DFT results

Task: estimate the HSE06 with spin–orbit coupling result for electrons in petedunnite (CaZnSi2O6) (C2/c).
Answer: S at carrier concentration 1e+18 cm⁻³ and T = 600 K -470 μV K⁻¹, S at carrier concentration 1e+19 cm⁻³ and T = 600 K -275 μV K⁻¹ and S at carrier concentration 1e+20 cm⁻³ and T = 600 K -107 μV K⁻¹

Q: What does HSE06 with spin–orbit coupling give for electrons in CaSr5Se6 (C2/m, no. 12)?
A: The S at carrier concentration 1e+18 cm⁻³ and T = 600 K is -575 μV K⁻¹, the S at carrier concentration 1e+19 cm⁻³ and T = 600 K is -378 μV K⁻¹, the S at carrier concentration 1e+20 cm⁻³ and T = 600 K is -190 μV K⁻¹ and the S at carrier concentration 1e+21 cm⁻³ and T = 600 K is -53 μV K⁻¹.